DFT results

* sublimation of 1/2 W₂Cl₁₀(s) to WCl₅(g), molecular crystal, P1̄, Z = 1 per primitive cell, hypothetical packing taken from the Mo analogue: r2SCAN-D4//rev-vdW-DF2 (remark: the same calculation in rev-vdW-DF2 missed its lab check on differences between like compounds; the crystal's electronic state is unsure) sublimation energy excluding zero-point and thermal contributions 92.7 kJ mol⁻¹, sublimation enthalpy ΔH_sub at 298 K 87.8 kJ mol⁻¹
* ferroelectric orthorhombic ZrO₂, zirconium-site manganese, chemical potentials referenced to the elemental phases: r2SCAN with HSE06 band edges (remark: not checked against measurements) formation energy (E_F = E_g/2) 5.89 eV, equilibrium charge state for a mid-gap Fermi level -1 e
* two-atom system of uncharged Ag and Au in free space, collision: head-on, energy: CM frame, electronic state: lowest found: scalar-relativistic r2SCAN (remark: not checked against measurements) turning-point distance for a collision energy of 1 eV 1.989 Å, turning-point distance for a collision energy of 3 eV 1.902 Å, turning-point distance for a collision energy of 10 eV 1.733 Å, turning-point distance for a collision energy of 30 eV 1.519 Å, turning-point distance for a collision energy of 100 eV 1.249 Å, turning-point distance for a collision energy of 300 eV 0.996 Å
* Ru [P6₃/mmc, hexagonal], vacancy-mediated migration of aluminum, substitutional on the Ru site, paired with V_Ru: RPBE on r2SCAN geometries (remark: not checked against measurements) migration energy for three-dimensional diffusion 1.94 eV, highest saddle-point energy for solute jumps, relative to the most stable solute–vacancy pair 0.81 eV, impurity–vacancy binding energy (positive if attractive) 0.22 eV
* Y-doped m-HfO₂ (P21/c), 6.25 cat% Y, with 1.56% compensating O vacancies, epitaxially strained to the (111) plane of the polar phase at +3% biaxial strain, in its own lowest-energy orientation, single Hf₃₀Y₂O₆₃ SQS: r2SCAN+rVV10 (remark: not checked against measurements) shortest edge length of the pseudo-cubic unit cell 4.982 Å, intermediate axis length of the pseudocubic unit cell 5.145 Å, maximum pseudocubic lattice parameter 5.331 Å
* tetragonal (P42/nmc) ZrO2 with Sc on 6.25% of the cation sites and compensating vacancies on 1.56% of the O sites, clamped to the polar phase's (111) plane at 0% biaxial strain, in its own lowest orientation, one quasi-random Zr30Sc2O63 cell: LDA (remark: the same calculation in r2SCAN+rVV10 missed its lab check) ε_r^S (static, mean) 38.7, clamped out-of-plane static dielectric constant, with the fourfold axis tilted about 55° from the normal 37.1, lowest eigenvalue of the clamped static dielectric tensor 21.2, intermediate principal static dielectric constant (strain-clamped) 47.1, largest principal static dielectric constant at fixed strain 47.9
* SiO₂-on-Si₃N₄ structure, O vacancy (charge 0; 1.4 Å into the amorphous SiO2 from the interface; nearest its centre are N at 0.1 Å, Si at 1.6 Å and Si at 1.7 Å) in a stack: PBEsol on HSE06 geometries (remark: atoms' shifts narrowly missed their lab check; one small model of the interface; atoms move off their sites) initial-state O 1s BE shift due to the defect for the atom with the lower of 2 distinct values 2.8 Å from its center -0.25 eV, initial-state O 1s core-electron binding energy shift (ΔCEBE) induced by the defect on one atom lying 2.8 Å from its centre, the higher in value of 2 classes at that radius 0.00 eV, defect-induced O 1s BE shift in the initial-state approximation (one atom, 2.9 Å from the defect center) 0.38 eV, defect-induced N 1s BE shift in the initial-state approximation (one atom, 2.9 Å from the defect center) -0.21 eV, defect-induced O 1s BE shift in the initial-state approximation (one atom, 3.0 Å from the defect center) 0.05 eV, defect-induced O 1s BE shift in the initial-state approximation (one atom, 3.1 Å from the defect center) -0.08 eV
* amorphous Si₃N₄ with surface densities of 4.3 NH₂ and 4.3 NH per nm², reaction NH2* + HexSH → C6H13S* + NH3 (HexSH = hexanethiol), 1.16 nm² supercell, gas pressure 10 Pa: transition-state theory on r2SCAN+rVV10 (remark: this method missed its lab check on sticking probabilities; a higher saddle may lie on the way; its edge-sharing tetrahedra may be unusually reactive; one patch of a glass that a learned potential made; the slab has a lower form) log10(net TOF / s⁻¹) at 150 °C, without competing reactions -5.3, log10(net TOF / s⁻¹) at 250 °C, without competing reactions -4.7, log10(net TOF / s⁻¹) at 350 °C, without competing reactions -4.3, log10(net TOF / s⁻¹) at 450 °C, without competing reactions -4.0
* V_O + N near the interface of a-Al₂O₃ on bixbyite In₂O₃(001), z = 5.2 Å into amorphous Al₂O₃, with z = 0 at interface 1: HISS (remark: one site in one model; the defect moves or rebonds away from this site; not checked against measurements) N removal energy referenced to the free atom at E_F = E_v + E_g of bixbyite In₂O₃ (positive if bound) 5.88 eV
* perovskite cell of 8 SrTiO₃ units with 4 of its strontium atoms replaced by barium, one quasi-random cell, (111) film at +2% biaxial strain, space group Cc, pseudocubic axes a ≤ b ≤ c, single domain at 0 K and fixed strain: PBEsol (remark: the same calculation in r2SCAN+rVV10 missed its lab check; for one orientation of the dopants; the cell is polar, so this may be a frozen ferroelectric's response; r2SCAN+rVV10 missed a lab check of how strain shifts anatase's soft mode; omits the quantum motion that keeps real SrTiO3 non-polar) change in out-of-plane polarization from 0 to 1 MV/cm, for the softer sign of the field 5.11 μC/cm2, volumetric energy storage density (ESD) at 1 MV/cm across the film thickness in the softer bias polarity 2.55 J/cm³
* OH⁺ + Ga + 2e⁻ fragmentation channel of gas-phase Ga(OH) under electron ionization: r2SCAN-D4//ωB97X-D3(BJ) (remark: not checked against measurements) thermochemical threshold at 0 K 17.62 eV
* Al₅W [P6₃22, hexagonal], stoichiometric composition: PBEsol + transition-state theory with r2SCAN vibrations (remark: the same calculation in r2SCAN missed its lab check on diffusion in compounds; a lower path may exist) E_a(W, ⊥ c, 300 °C) for net transport, non-tracer 4.61 eV, log10 of the mass-transport (not tracer) diffusion coefficient of W in cm²/s at 100 °C in the basal plane -61.9, log10 of the mass-transport (not tracer) diffusion coefficient of W in cm²/s at 300 °C in the basal plane -40.1, log10 of the mass-transport (not tracer) diffusion coefficient of W in cm²/s at 400 °C in the basal plane -34.1
* Si dangling bond with two Ge back bonds and one Si back bond near the interface between a HfO₂/SiO₂ stack and Si₀.₇₅Ge₀.₂₅(001) strained to the Si lattice constant, 0.6 Å into the Si0.75Ge0.25 from interface 4, the lower (001) face of Si0.75Ge0.25 against SiO2, total charge 0, reaction: Si-H + HF → Si-F + H2: RPBE (remark: one path at one site in one model; not checked against measurements) initial-state energy relative to the isolated neutral passivated site and gas-phase HF 0.46 eV, transition-state energy relative to the isolated neutral passivated site and gas-phase HF 1.94 eV, total-energy change from separated reactants to separated products -0.53 eV
* wurtzite-structure AlN containing 8.33 at.% calcium and 8.33 at.% hafnium relative to total cations, (0001) film, biaxial strain ε = +3%, one quasi-random cation arrangement in an Al₄₀Ca₄Hf₄N₄₈ cell: LDA (remark: the same calculation in r2SCAN+rVV10 missed its lab check) high-frequency dielectric constant perpendicular to the c axis 5.01, electronic dielectric constant along [0001] 5.28
* zircon-type HfSiO₄, hafnium-site germanium, global-minimum configuration found for each charge state: HSE06 (remark: the supercell may bias an open shell's anisotropy; not checked against measurements) biaxial strain coefficient of the formation energy ((001) plane, tensile strain positive) in charge state +1, Fermi energy at the valence-band maximum 297 meV/%, lowest slope of formation energy vs. tensile strain among defect orientations, uniaxial stress along [100], charge +1, Fermi level at the valence band maximum 120 meV/%, formation energy change per unit tensile strain under [100] uniaxial stress, highest value over orientations, q = +1, E_F at the valence band maximum 163 meV/%
* substitutional N at a site 5.4 Å below the Cu(100) surface, N shifts off the site during geometry optimization: BEEF-vdW on rescaled rev-vdW-DF2 geometries (remark: the same calculation in rev-vdW-DF2 missed its lab check on pure metals) substitutional incorporation energy (N source: gaseous NH₃ minus 3/2 H₂, Cu sink: crystalline Cu) 3.57 eV